Calculated properties

formula  symmetry  case  method  remark  E_form [eV]
Ti5Ru6Al  Immm  neutral carbon interstitial, 24-atom supercell, referenced to the pure elements  BEEF-vdW  doubtful: it includes the strain energy of another functional's geometry  2.2
Mg2MoPd9  P4/mmm  neutral palladium-site vacancy (site 3 of 4), 48-atom supercell, referenced to the pure elements  r2SCAN+rVV10  -  1.6
Na2SO3  P-3  neutral O interstitial, 36-atom cell, from the pure elements  SevenNet-l3i5 (machine-learned potential)  -  -2.5
La8IrPt5  I-4  neutral Pt-on-La antisite (next to 3 Pt), 28-atom cell, from the pure elements  DFT-PBEsol  -  0.8
MgZn3Se4  P-43m  neutral Mg vacancy, 32-atom cell, from the pure elements  r2SCAN+rVV10  -  5.1
HfZrTiPdNi3As4  P1  neutral As vacancy (7-fold site), 33-atom cell, from the pure elements  DFT (LDA)  doubtful: it includes the strain energy of another functional's geometry  4.4
Ba2AlNbO6  P4/mmm  neutral Nb vacancy, 40-atom cell, from the pure elements  MS2  doubtful: it includes the strain energy of another functional's geometry  13.7
CaMg2AsSb  P3m1  neutral interstitial magnesium, 45-atom supercell, referenced to the pure elements  DFT-PBEsol  -  1.5
Y2ZrPd9  P4/mmm  neutral Pd vacancy (site 2 of 4), 24-atom cell, from the pure elements  DFT-r2SCAN  -  1.6
AgF (silver monofluoride)  P63/mmc  neutral fluorine-site vacancy, supercell size: 36 atoms, chemical potential limit: F-rich  DFT-r2SCAN  -  2.8
In3Ga4AlSb8  Pm  neutral antisite indium on the gallium sublattice (site 4 of 4), 32-atom supercell, referenced to the pure elements  DFT-r2SCAN  -  0.0
NbMo15  Pm-3m  neutral antisite niobium on the molybdenum sublattice (site 2 of 4), supercell size: 32 atoms, chemical potential limit: Mo-rich  r2SCAN+D3(BJ)-ATM  -  0.0
In3Al4As7  Cm  neutral hydrogen interstitial, 42-atom supercell, referenced to the pure elements  SCAN+rVV10  doubtful: it includes the strain energy of another functional's geometry  1.6
TlPdF3  Pm-3m  neutral Tl vacancy, 40-atom cell, from the pure elements  r2SCAN+SOC  -  1.6
LaCu5  F-43m  neutral copper-site vacancy (16-fold site), supercell size: 24 atoms, chemical potential limit: La-rich  r2SCAN+SOC  doubtful: it includes the strain energy of another functional's geometry  0.6
RbAu3Si  R3  neutral antisite gold on the silicon sublattice, 35-atom supercell, referenced to the pure elements  mBEEF  doubtful: it includes the strain energy of another functional's geometry  1.0